Q: What does PET-OMAD-S (machine-learned potential) give for ordered TaWGe1.5Si2.5 in Pm, monoclinic (uniaxially strained by +1.2% along [001])?
A: The strain energy E_s is 2.354 meV atom⁻¹ and the uniaxial stress (tension positive) is 4.175 GPa.